At the r2SCAN+rVV10 level, a 6-atom Mn cluster on bare TiC(100) (lowest flat-lying form) shows a minimum intra-cluster Mn-Mn bond length of 2.47 Å, a shortest distance to a surface C atom of 1.89 Å, an overall charge state of the cluster from Bader charge analysis of 1.72 e, a cluster net spin magnetic moment from Hirshfeld analysis of 9.2 μB and an adhesion energy of the cluster to the support, without cluster relaxation energy (positive = attractive) of 11.69 eV.
At the r2SCAN+rVV10 level, manganese cluster (n = 5) on a monolayer MoTe2 support (energetically best arrangement flat on the substrate) (remark: its magnetic state differs between methods; the flat form isn't level) shows a minimum intra-cluster Mn-Mn bond length of 2.58 Å, a shortest distance to a surface Te atom of 2.61 Å, an overall charge state of the cluster from Bader charge analysis of 1.52 e, a cluster net spin magnetic moment from Hirshfeld analysis of 6.7 μB and an adhesion energy of the cluster to the support, without cluster relaxation energy (positive = attractive) of 3.17 eV.